Computed values

TiO₂ (anatase, 8 f.u. cell, 1 Ce in place of Ti), unstressed by LDA (remark: the same calculation in r2SCAN+rVV10 missed its lab check; these methods wrongly put other TiO2 phases below rutile) -> energy with the rutile phase taken as zero -30.8 meV per formula unit